Computed values

MS0 run on CaNiPH (P6₃mc, hexagonal) finished: electronic DOS in a window of about ±0.2 eV centered on the Fermi energy = 0.726 states/eV per atom
EAM (force field) run on Co₃Pt₃Cu (Cm, monoclinic) finished: cell volume per atom = 13 A^3/atom